{"formula": "P42/nmc polymorph of HfO₂ with an overall cation-site Al occupancy of 6.25%, a compensating O-site vacancy fraction of 1.56% and the dopants ordered to fill contiguous cation planes one at a time, perpendicular to the polar polymorph's c axis", "case": "relaxed lattice, Hf₃₀Al₂O₆₃ simulation cell", "xc": "LDA", "remark": "the same calculation in r2SCAN+rVV10 missed its lab check; the tetragonal cell is distorted, and is tetragonal only on average", "energy difference from the polar Pca2_1 phase, E − E(Pca2_1) [meV per formula unit]": 16.4}
{"formula": "wurtzite-structure AlN containing 4.17 at.% beryllium and 4.17 at.% silicon relative to total cations", "case": "cell and ions relaxed to zero stress, one Al₄₄Be₂Si₂N₄₈ SQS cell, single ferroelectric domain", "xc": "GGA-PBEsol", "remark": "not checked against measurements", "piezoelectric stress coefficient e33 [C/m²]": 1.55, "piezoelectric stress coefficient e31 [C/m²]": -0.61, "piezoelectric stress coefficient e15 [C/m²]": -0.31, "e31,f [C/m²]": -1.07}
{"formula": "amorphous indium zinc oxide with an atomic In:Zn ratio of 1:1", "case": "O atom (bonded to 2 In and 1 Zn; 3.06 Å from the defect) at interstitial H (charge +1; as a hydroxyl; nearest metals In at 2.5 Å, In at 2.6 Å, In at 2.9 Å, In at 3.2 Å and Zn at 3.2 Å)", "xc": "r²SCAN", "remark": "not checked against measurements; a learned potential made the glass; includes a lasting rearrangement of the glass; without the cell's charged background, about 0.2 eV higher per unit of positive charge; with the core hole its sign may differ", "initial-state O 1s core-level shift (CLS) from the mean O binding energy in the defect-free film [eV]": 0.12, "initial-state oxygen 1s core-electron binding energy minus that of the same atom without the defect [eV]": 0.16}
{"formula": "S impurity at a coherent Ir(111)–Ru(0001) interface", "case": "1 solute per 0.77 nm², 1:1 surface unit cell match, twist angle 0°, Ru strain 0.5% and 0.5%", "xc": "r²SCAN", "remark": "this method missed its lab check; an idealized interface, with no sites tried inside the Ru; the conductor would break within itself first", "change in ideal work of separation per segregant atom, Rice-Wang thermodynamic model, segregant on the Ru fracture surface (negative if embrittling) [eV]": -5.13, "change in the Griffith work of interfacial separation due to the solute (solute on the Ru fracture surface) [J m-2]": -1.07}